vacant O site near the boundary between non-crystalline SiO2 and non-crystalline InGaZnO4, a-InGaZnO4 side, 3.1 Å from interface 2, local coordination 1 Ga + 1 In + 1 Zn by HSE06 hybrid DFT (remark: one site in one model; the glass itself may hold the carrier; not converged with the cell's size; a lower structure may be missing; this method missed its lab check) => E(+2/0) − E_V, with E_V of amorphous InGaZnO4 2.35 eV, (+2/0) charge transition level below the CBM of amorphous InGaZnO4 0.27 eV, E(+2/0) − E_V, with E_V of amorphous SiO2 3.52 eV, (+2/0) charge transition level below the CBM of amorphous SiO2 3.95 eV
the gas-phase reaction Ru(C2H5)Cp(CO)2 → Ru(C2H5)Cp(CO) + CO by a collision-limit estimate on PBE0-D3(BJ) with Lindemann falloff (remark: not checked against measurements; the bound may be far too high) => decadic logarithm of the maximum rate coefficient in s⁻¹ at 300 °C in 100 Pa of N2 3.3
gaseous CuCl(PF3) by PBE0-D3(BJ) => dipole moment of the molecule, μ 4.72 D, E(HOMO) -7.90 eV, calculated HOMO-LUMO separation 5.97 eV, zero-point vibrational energy (ZPVE) 31.2 kJ mol⁻¹, standard molar entropy S°_m(298 K) 359 J/(mol K), harmonic ν̃ of the most intense IR band 929 cm^-1
TiO2 (rutile phase, 8-f.u. supercell, 4 Ti replaced with Ge), space group Cm, single quasi-random configuration, relaxed stress-free cell, referred to ideal rutile axes with a ≤ b by DFT (PBEsol) (remark: the same calculation in PBEsol on the r2SCAN+rVV10 structure missed its lab check) => optical relative permittivity parallel to a 5.64, high-frequency dielectric constant along b 5.64, cc component of the high-frequency dielectric tensor ε_∞ 6.64
amorphous In-Ga-Zn-O (In:Ga:Zn = 4:1:1), O atom (neighbours In at 2.10 Å (which has 5 O), In at 2.12 Å (5 O), In at 2.12 Å (5 O), In at 2.52 Å (6 O); 2.74 Å from the defect) at an O vacancy (charge +2; the missing O was bonded to 3 In and 1 Zn; nearest metals In at 2.3 Å, In at 2.4 Å, In at 2.4 Å, Zn at 2.7 Å and Ga at 3.6 Å), spectrum broadened by 1 eV, photon energies calibrated using the experimental ZnO peak by r2SCAN with a full core hole (remark: such values missed their lab check; a learned potential made the glass; includes a lasting rearrangement of the glass) => O K-edge onset energy (σ = 0.25 Mb) 531.08 eV, intensity-weighted mean energy of the O K-edge absorption (528–548 eV) 538.24 eV, photon energy of the 1st of 4 absorption maxima at the oxygen K edge 533.2 eV, photon energy of O K-edge absorption peak 2 of 4 536.6 eV, oxygen K-edge NEXAFS peak position (3rd peak out of 4) 538.9 eV, location of the 4th of 4 maxima in the O K-edge absorption cross-section 542.3 eV
bare W(110), reaction Mo(CO)6 → Mo(CO)5* + CO* at a full inhibitor layer of ethanethiol (bound by EtSH → C2H5S* + ½ H2; 6.1 per nm²), 1.48 nm² cell by r2SCAN+rVV10 (remark: the inhibitors move aside, over an unknown barrier) => Mo–C distance between the reacting atoms in the transition state 2.52 angstrom, C–W distance between the reacting atoms in the transition state 2.85 angstrom
bare Si0.5Ge0.5(100), with buckled dimers (p(2×2)), reaction SiH4 → SiH3* + H*, 1.22 nm² cell, gas at 10 Pa by transition-state theory on rev-vdW-DF2//r2SCAN+rVV10 (remark: this method missed its lab check on sticking probabilities; a lower path may exist; one random arrangement of the alloy) => Arrhenius activation energy for reaction from the adsorbed state (250 °C) 0.45 eV, common logarithm of the forward reaction rate coefficient (per second, from the adsorbed state) at 250 °C 7.8, log10 of the reverse rate constant in s⁻¹ at 250 °C -3.8, log10 of the probability of reaction per gas-surface collision at 250 °C -4.6
amorphous ternary oxide containing gallium and zinc in a mole ratio of 1 to 2, Zn atom (neighbours O at 1.94, 2.01, 2.03 and 2.08 Å; H at 1.73 Å; nearest metal Ga at 2.72 Å; 1.73 Å from the defect) at interstitial H (charge 0; as H on metal; nearest metals Zn at 1.7 Å, Zn at 1.9 Å, Zn at 2.9 Å, Zn at 3.0 Å and Ga at 3.1 Å) by HSE06 on r2SCAN geometries (remark: a learned potential made the glass; the isotropic part lacks core polarization; this form is never the stable one in HSE06) => isotropic HFCC of ⁶⁷Zn -62.4 MHz, principal value of A(⁶⁷Zn) with the smallest magnitude -49.8 MHz, intermediate-magnitude ⁶⁷Zn A-tensor principal component -55.5 MHz, principal ⁶⁷Zn hyperfine coupling constant of largest magnitude -82.1 MHz